{"compound": "Li₂Sr₂Nb₃O₁₀", "space_group": "I4/mmm", "method": "r²SCAN", "total magnetic moment per atom [μ_B/atom]": 0.00}
{"compound": "Ag₈Mg₃PtGa₄F₂₈", "space_group": "P1", "method": "r²SCAN", "total magnetic moment per atom [μ_B/atom]": 0.00}